Computed values

Nd2As3Se2 [C2/m] was studied in r2SCAN+rVV10, where its volume equals 24.1 Å³ per atom.
MoSn3AlHg4Ag7Te8Se8 [P1] was studied in r2SCAN+rVV10, where its bulk modulus equals 36 GPa.